DFT results

Within r²SCAN, fcc-Rh(100) + 1 S adatom/cell (slab cell with in-plane area A = 116 Å^2) (remark: not checked against measurements) is found to have a k∥-conserving fraction of electron reflection of 0.75 and an interband reflection fraction for electrons of 0.32. An ordered monolayer of the amine C8H19N (R-NH2 → RNH2*, R = octyl) on clean TiN(100) (2-molecule cell, 3.2 molecules/nm²) was studied in optB88-vdW on rev-vdW-DF2 geometries (remark: this kind of calculation missed its lab check; such changes were mostly too negative; noisy by about 0.05 eV), where its overlayer-induced change in work function ΔW equals -1.44 eV. Within ωB97M-V//r²SCAN+rVV10, bis(ethylcyclopentadienyl)ruthenium adsorbed on a full inhibitor layer of trimethoxy(propyl)silane (bound by Si(nPr)(OMe)3 + H* → SiC5H13O2* + CH4O; 2.8 per nm²) on amorphous SiO2 with 4.1 OH/nm² (1.45 nm² periodic slab model) (remark: not checked against measurements; one patch of a glass that a learned potential made; the slab has a lower form) is found to have an E_ads of the molecule (negative = bound) of -0.73 eV. The vacancy-mediated Si self-diffusion jump in zirconium silicide ZrSi2 in Cmcm (Si(4c) → Si(4c) jump between equivalent sites, d = 2.39 Å, fractional displacement (0, -0.1, -0.5), site with nearest neighbor Si at 2.39 Å) was studied in PBEsol + a wind-force scattering model (remark: the same calculation in r2SCAN missed its lab check; the calculated sign isn't robust; its sign is often wrong in transition metals), where its electron-wind parameter K = ρZ_wind for I ∥ jump vector, counted negative when the wind drives the atom along the electron flow equals -22 uOhm cm. The recoil ejection of HfF from the surface of fluorinated monoclinic HfO2(001), with 7.6 bridging F per nm² (kick along the outward normal to the group HfF as a whole with ligands that it shared with its neighbours, which has 4 Hf-O, 1 Hf-F and 1 F-Hf bonds to the surface and whose Hf lies 1.13 Å below the highest atom, 1.06 nm² cell at 0 K, one trajectory after a recoil of 14.26 eV) was studied in r²SCAN molecular dynamics (remark: may be off, as the trajectory didn't conserve energy well), where its net rise of the HfF over the first 184.87 fs equals 3.52 Å and its net rise of the HfF over the first 247.78 fs equals 4.01 Å. Within HSE06, GaN (wurtzite), Sc content 16.7% of all cation sites, adjacent basal planes filled in turn by Sc (no external stress, supercell composition Ga40Sc8N48) is found to have a unit-cell edge length a of 3.235 Å and a c of 5.232 Å. Within ωB97M-V//ωB97X-D3(BJ), the gas-phase dissociative ionization e⁻ + SiH2(iPr) → SiH(iPr) + H⁺ + 2 e⁻ (remark: not checked against measurements) is found to have a thermochemical threshold at 0 K of 16.18 eV. Within r²SCAN, wurtzite GaN with 8.33% Sc on the cation sublattice ((0001) monodomain film, in-plane biaxial strain 0%, a single quasi-random Ga44Sc4N48 configuration) (remark: not checked against measurements) is found to have a piezoelectric tensor component e33 of 0.92 C/m², a piezoelectric tensor component e31 of -0.44 C/m², a piezoelectric tensor component e15 of -0.27 C/m² and a piezoelectric stress constant e31,f of a clamped thin film of -0.71 C/m². Within r²SCAN, an In atom (bonded to 6 O; 3.18 Å from the defect) at interstitial H (charge +1; as a hydroxyl; nearest metals Ga at 2.4 Å, Ga at 2.5 Å, Ga at 2.8 Å, Ga at 2.8 Å and In at 3.2 Å) in amorphous In-Ga-Zn oxide (In:Ga:Zn = 2:3:1) (remark: such values missed their lab check, which had only other elements; a learned potential made the glass) is found to have a nuclear quadrupole interaction constant C_Q(¹¹⁵In) of -175 MHz and an asymmetry parameter η of the electric field gradient tensor of 0.55. Within transition-state theory on optB88-vdW//r²SCAN+rVV10, the reaction Ge-H* + BuSH → Ge-SBu* + H2 (BuSH = butanethiol) on H/Si0.5Ge0.5(100)-(2×1) (two H per dimer, one on each atom) (1.22 nm² supercell, gas pressure 10 Pa) (remark: r2SCAN+rVV10 missed its lab check on sticking probabilities; one random arrangement of the alloy; with estimated vibrations) is found to have a decadic logarithm of the rate coefficient in s⁻¹ for reaction out of the adsorbed state at 250 °C of -2.7. Within transition-state theory on rev-vdW-DF2//r²SCAN+rVV10, the reaction MoO2Cl2 → MoO2Cl* + Cl* at a full inhibitor layer of benzenethiol (bound by PhSH → C6H5* + S* + ½ H2; 2.0 per nm²) on clean Mo(110) (1.54 nm² supercell, gas pressure 10 Pa) (remark: not checked against measurements; an upper limit; other bonds change too; with estimated vibrations) is found to have a log₁₀ of the net reaction rate per surface site (s⁻¹) at 250 °C, side reactions ignored of 4.2, a log₁₀ of the net reaction rate per surface site (s⁻¹) at 400 °C, side reactions ignored of 4.2 and a log₁₀ of the net reaction rate per surface site (s⁻¹) at 550 °C, side reactions ignored of 4.0. Within scalar-relativistic CCSD(T), the isolated neutral Xe–Pt diatomic system (lowest electronic state found, relative to the separated-atom limit) (remark: not checked against measurements; lacks spin-orbit coupling, which matters here) is found to have an interaction energy at a separation of 1.2 Å of 141.4 eV, an interaction energy at a separation of 1.3 Å of 90.42 eV, an interaction energy at a separation of 1.4 Å of 57.86 eV, an interaction energy at a separation of 1.5 Å of 36.85 eV, an interaction energy at a separation of 1.6 Å of 23.16 eV and an interaction energy at a separation of 1.8 Å of 8.378 eV.